Calculated properties

With r2SCAN+rVV10, we obtain for KErTe4 (P4/nbm) (remark: 4f levels left out) an energy above the ground-state hull of 10 meV per atom, a ρ_calc of 6.01 g cm⁻³ and a formation energy with SOC of -1.070 eV atom⁻¹.